Calculated properties

When holes in spinel CdIn2O4 (Fd-3m) is calculated with r²SCAN + SOC (remark: The undoped crystal's own electrons and holes change the coefficient by 10 μV/K or more up to 10¹⁸ per cm³ at 900 K, and the second set's often at heavier doping and lower temperature too. Those values hang on the gap, and on giving electrons and holes the same relaxation time. r2SCAN usually makes a gap too narrow. HSE06 gives these bands a gap of 2.53 eV; The holes are so heavy that they may hop rather than move in bands, which the calculation assumes), the Seebeck coefficient at 900 K and a carrier concentration of 1e+18 cm⁻³ is 928 μV/K, the Seebeck coefficient at 900 K and a carrier concentration of 1e+19 cm⁻³ is 743 μV/K, the Seebeck coefficient at 900 K and a carrier concentration of 1e+20 cm⁻³ is 545 μV/K and the Seebeck coefficient at 900 K and a carrier concentration of 1e+21 cm⁻³ is 347 μV/K.
We ran r²SCAN + SOC on holes in AgZnVO$_{4}$ (I$\bar{4}$) (remark: The holes are so heavy that they may hop rather than move in bands, which the calculation assumes) and found that its Seebeck coefficient at 900 K and a carrier concentration of 1e+18 cm⁻³ is 885 μV/K, its Seebeck coefficient at 900 K and a carrier concentration of 1e+19 cm⁻³ is 687 μV/K, its Seebeck coefficient at 900 K and a carrier concentration of 1e+20 cm⁻³ is 488 μV/K and its Seebeck coefficient at 900 K and a carrier concentration of 1e+21 cm⁻³ is 288 μV/K.